First-principles data

According to r2SCAN on r2SCAN+rVV10 geometries, a slab model of the orthorhombic Pca21 Hf$_{0.5}$Zr$_{0.5}$O$_{2}$ (101) surface (free-standing, 8 cation layers) (polarization along c, alternating Hf and Zr planes, 2 F⁻ adsorbed on the positive surface and as many O replaced by F on the negative surface per 37 Å² cell) (remark: not checked against measurements; it may have no barrier to the lower form; only metastable) has a vacuum level of the positively polarized surface relative to the negatively polarized surface of -1.15 eV.
According to r2SCAN on r2SCAN+rVV10 geometries, a free-standing (101) film of 6 cation layers cut from polar orthorhombic (Pmn21) HfO2 (indexed on a 3.4 × 5.1 × 3.8 Å cell, with 1 × (OH⁻ added on the positive face and H⁺ added on the negative face) per 26 Å² cell, faces named by its polarization as cut) (remark: not checked against measurements; the film left that phase as it relaxed, and what it became depends on the search; sensitive to the arrangement of H) has a vacuum level of the positively polarized surface relative to the negatively polarized surface of 0.42 eV.
At the PBEsol on r2SCAN+rVV10 geometries level, a free-standing (111) film of 5 cation layers cut from polar orthorhombic (Pca21) ZrO2 (polar axis c, with 3 HCl taken up on each face per 46 Å² cell) (remark: not checked against measurements; it may have no barrier to the lower form; sensitive to the arrangement of H; only metastable) shows a vacuum level of the positively polarized surface relative to the negatively polarized surface of -1.82 eV.